The neutral N interstitial in NiCoLa (space group P6̄m2) (pure-element reservoirs, 24-atom supercell) was studied in HSE06 hybrid DFT (remark: doubtful: it includes the strain energy of another functional's geometry), where its defect formation enthalpy ΔH_f equals -5.72 eV.